Task: estimate the HSE06 result for NaBeP [C2/m, monoclinic].
Answer: magnetic moment 0.00 μB/atom

Q: What does r2SCAN+rVV10 give for CdBr2 [P-3m1, trigonal]?
A: The magnetic moment is 0.00 μB/atom.

Q: What does PBEsol give for Cd(IO3)2 [P1, triclinic]?
A: The magnetic moment is 0.00 μB/atom.

Task: estimate the r2SCAN+rVV10 result for RbInS2 [I4/mcm, tetragonal].
Answer: magnetic moment 0.00 μB/atom

Q: What does r2SCAN+rVV10 give for LiBiI [R-3m]?
A: The magnetic moment is 0.00 μB/atom.

Q: What does r²SCAN give for Sr2PdAg3 [Cm, monoclinic]?
A: The magnetic moment is 0.00 μB/atom.

Task: estimate the r²SCAN result for CsAuO [I4/mmm, tetragonal].
Answer: magnetic moment 0.00 μB/atom

Task: estimate the PBEsol result for Sb2S3 [P21/m, monoclinic].
Answer: magnetic moment 0.00 μB/atom

Q: What does r2SCAN+rVV10 give for SnClF [P212121]?
A: The magnetic moment is 0.00 μB/atom.

Task: estimate the r2SCAN+rVV10 result for hexagonal BaZrSe3 [P63/mmc].
Answer: magnetic moment 0.00 μB/atom

Task: estimate the r²SCAN result for Er3NiSi3 [C2/m, monoclinic] (remark: 4f moments left out).
Answer: magnetic moment 0.00 μB/atom

Q: What does r²SCAN give for LiPt2Cu [Pmm2, orthorhombic]?
A: The magnetic moment is 0.00 μB/atom.